HSE06 predicts that Sr3VAsO8 (R3m) (remark: doubtful: it includes the strain energy of another functional's geometry) has an energy of mixing from Sr3V2O8 and Sr3As2O8 in the R-3m structure of -0.283 meV/atom.